Hg2TlBr [Cmcm] / r2SCAN+rVV10 / average Bader volume of Hg 28.3 Å³ / average Bader volume of Tl 27.9 Å³ / average Bader volume of Br 34.5 Å³